Computed values

| compound | space group | method | transverse speed of sound in a polycrystal [km/s] | elastic Debye temperature [K] |
|---|---|---|---|---|
| triclinic Fe2Co4Ni3Pd | P1 | PET-OMat-S (machine-learned potential) | 2.841 | 418.7 |
| HfScMn4Al8 | P4/mmm | MACE-MPA-0 (machine-learned potential) | 3.786 | 504.1 |